Mo8W2Nb in C2/m, no. 12, (100) surface plane, thickness t = 11.2 Å
functional: DFT-r2SCAN
work function Φ: 3.9 eV

Mo4V5 in I4/mmm, no. 139, (110) surface plane, thickness t = 6.4 Å
functional: DFT-PBEsol
work function Φ: 4.8 eV

Sc3Te2S2 in C2/m, no. 12, (110) surface plane, thickness t = 10.7 Å
functional: DFT-HSE06
work function Φ: 4.1 eV

CoWGe in P-62m, no. 189, (10-10) surface plane, thickness t = 10.4 Å
functional: DFT-PBEsol
remark: doubtful: the cells may differ in a second way, such as a distortion that only some of them made, so their differences needn't come from the stated change
work function Φ: 4.3 eV

PtNbSeSTe2, freestanding sheet
functional: WC
remark: doubtful
work function Φ: 4.5 eV

GaAu2Mn in Fm-3m, no. 225, (110) surface plane, thickness t = 6.7 Å
functional: optPBE-vdW
work function Φ: 4.7 eV

Ir3Ga2Al in P4/mmm, (101) surface, 8.6 Å film
functional: optB88-vdW
work function Φ: 4.2 eV

CoMoNb2 in Fm-3m, no. 225, (110) surface plane, thickness t = 6.6 Å
functional: DFT-HSE06
remark: doubtful
work function Φ: 4.5 eV

SrAgIn2Sn in I4mm, (100) surface, 6.9 Å film
functional: WC
remark: doubtful
work function Φ: 3.8 eV

Nb4TaSe2S2 in C2/m, no. 12, (001) surface plane, thickness t = 20.8 Å
functional: rev-vdW-DF2
work function Φ: 4.3 eV

PdLaGeP in P4/nmm, no. 129, (100) surface plane, thickness t = 6.2 Å
functional: r2SCAN+SOC
work function Φ: 3.7 eV

Bi2GaIn8 in Immm, no. 71, (010) surface plane, thickness t = 8.0 Å
functional: vdW-DF3-opt1
work function Φ: 4.1 eV